{"compound": "protolysis reaction TiBr4(g) + CH3CH(CH3)OH(g) → Ti(CH3CH(CH3)O)Br3(g) + HBr(g)", "method": "transition-state theory with Eckart tunneling on PW6B95-D3(BJ)//ωB97X-D3(BJ)", "remark": "the same calculation in ωB97M-V missed its lab check on rates", "common logarithm of the high-pressure limiting rate coefficient in cm³ molecule⁻¹ s⁻¹ at 100 °C": -16.8, "common logarithm of the high-pressure limiting rate coefficient in cm³ molecule⁻¹ s⁻¹ at 200 °C": -16.4, "common logarithm of the high-pressure limiting rate coefficient in cm³ molecule⁻¹ s⁻¹ at 300 °C": -16.1, "common logarithm of the high-pressure limiting rate coefficient in cm³ molecule⁻¹ s⁻¹ at 400 °C": -15.9}
{"compound": "pristine NiSi(010) in the Pnma setting with b as the smallest lattice parameter", "system": "C atom (bonded to O and Mo, and to Ni of the surface) of intact adsorbed Mo(CO)6, coverage 0.89 per nm²", "method": "PBEsol ΔSCF on r2SCAN+rVV10 geometries", "remark": "its lab check passed, but had no case like this; the thin slab distorts; the surface is metastable, as it has a lower form; at best metastable, as a reacted form is lower; a bond of the surface opens", "C 1s core-electron binding energy (CEBE) from EF on a scale anchored to one measured line [eV]": 285.48}
{"compound": "amorphous In-Zn-O with In:Zn = 1:2", "system": "Zn atom (with a share of the trapped electrons; neighbours O at 1.99, 2.06 and 2.18 Å; nearest metal Zn at 2.65 Å; 3.79 Å from the defect) at interstitial H (charge -1; as a hydroxyl; nearest metals Zn at 2.4 Å, In at 2.4 Å, In at 2.8 Å, Zn at 3.0 Å and In at 3.0 Å)", "method": "LAK on r2SCAN geometries", "remark": "such values missed their lab check; a learned potential made the glass; it may ionize in a larger cell; metals trap two of the electrons, and in HSE06 such forms are almost never as stable as charge +1", "C_Q(⁶⁷Zn) [MHz]": -16.2, "electric field gradient asymmetry parameter": 0.84}
{"compound": "zinc-blende indium arsenide", "system": "substitutional Sc impurity at the In site, neutral, 1e20 defects/cm³", "method": "r2SCAN + T-matrix and Boltzmann transport", "remark": "this method missed its lab check; the host's gap nearly or wholly closes in this functional", "mean defect scattering rate of 0.5 THz phonons [ns⁻¹]": 0.15, "mean defect scattering rate of 1 THz phonons [ns⁻¹]": 4.4, "mean defect scattering rate of 1.5 THz phonons [ns⁻¹]": 30, "mean defect scattering rate of 2 THz phonons [ns⁻¹]": 50}
{"compound": "Si(100)-(2×1) with every dimer capped by one OH and one H, the OH groups aligned on one side of the row", "system": "Ta atom (bonded to 5 N, and to O of the surface) of intact adsorbed Ta(NMe2)5, coverage 0.85 per nm²", "method": "r2SCAN ΔSCF on r2SCAN+rVV10 geometries", "remark": "its lab check passed, but had no case like this; its calibration, in a metal, may not carry over; less sure for a transition metal in a compound", "Ta 4f7/2 core-electron binding energy (CEBE) from the adsorbate-free substrate's vacuum level on a scale anchored to one measured line [eV]": 28.96}
{"compound": "Pt5AgSi", "space_group": "P4/mmm", "system": "r2SCAN structure", "method": "r²SCAN", "average Fermi velocity [×10⁵ m/s]": 6.15}
{"compound": "the aqueous cleavage of the Sn-O bond of Sn(OH)3-OSn(OH)3 (a cluster model of SnO2) by HF", "system": "no further explicit waters, etchant at 1 mol/L, a path on which the metal first binds the new group", "method": "ωB97M-V/SMD//B3LYP-D4", "remark": "this method missed its lab check; the metal has fewer neighbors than in many solids, so may react far more easily than its film; the metal may hold too few waters; ωB97M-V's barriers on metals are below measured ones; forms with a further bridge, which can be much lower, were left out", "activation free energy at 25 °C (largest rise from the reactants or any earlier minimum) [kJ/mol]": 66.4, "per-bond log10 TST rate (rate in s⁻¹) for 1 M etchant at T = 25 °C": 1.2}
{"compound": "interstitial O at the coincidence interface of tetragonal MoSi2(110) with TiN(001)", "system": "one solute atom per 1.06 nm², matched at 6:12 surface cells, rotated by 1.7°, TiN strained by 2.7% and -3.8%", "method": "r²SCAN", "remark": "not checked against measurements; an idealized interface, with no sites tried inside the TiN", "segregation energy at the most stable site, relative to an interstitial site in bulk MoSi2 (negative = favourable) [eV]": -3.59}
{"compound": "monoclinic HfO2", "space_group": "P21/c", "system": "interstitial Co, net spin 2 μB at charge +1 and 1 μB at charge 0, in a metastable form at charge 0", "method": "HSE06", "mass-weighted lattice relaxation ΔQ between the +1 and 0 charge states [amu^½ Å]": 4.24, "maximum atomic displacement between charge states +1 and 0 [Å]": 0.40}
{"compound": "isolated system of one neutral rhodium atom and one neutral palladium atom", "system": "lowest electronic state found, spin-unrestricted", "method": "scalar-relativistic r2SCAN", "2M_S at R = 0.35 Å": 5, "2M_S at R = 0.4 Å": 3, "2M_S at R = 0.45 Å": 5, "2M_S at R = 0.9 Å": 3, "2M_S at R = 1 Å": 3, "2M_S at R = 1.1 Å": 3}
{"compound": "HCl adsorbed on Si-terminated NiSi2(111)", "method": "detailed balance with unit sticking on r2SCAN+rVV10//rev-vdW-DF2", "remark": "the same calculation in rev-vdW-DF2 missed its lab check on binding energies", "desorption rate constant at 200 °C, log10(k/s⁻¹)": 12.0, "desorption rate constant at 300 °C, log10(k/s⁻¹)": 12.2, "desorption rate constant at 400 °C, log10(k/s⁻¹)": 12.4}
{"compound": "layered hexagonal (held flat) GaN", "system": "clamped to the wurtzite phase's (0001) plane at -3% biaxial strain", "method": "r2SCAN+rVV10", "ECN of Ga": 3.2, "average bond length of Ga [Å]": 1.850, "ECN of N": 3.2, "average bond length of N [Å]": 1.849}